Computed values

ZrHfTi2O8 (zirconium hafnium titanium oxide) (C222) was studied in MACE-MPA-0 (machine-learned potential), where its energy of mixing from ZrTi3O8 and ZrHf3O8 in the C222 structure equals 12.97 meV/atom.

Within DFT-HSE06, ZrHf2TiO8 (zirconium hafnium titanium oxide) (C222) (remark: doubtful: it includes the strain energy of another functional's geometry) is found to have an energy of mixing from ZrTi3O8 and ZrHf3O8 in the C222 structure of 11.39 meV/atom.